Calculated properties

According to r²SCAN shifted to the HSE06 gap, K3NbO(HF2)F5 (space group C2/c) has a refractive index n (λ → ∞) of 1.48, an electronic contribution to the dielectric constant of 2.18, an optical constant n at 589 nm of 1.49, a birefringence in the long-wavelength limit of 0.102, a Δn(589 nm) of 0.110 and a Vd of 62.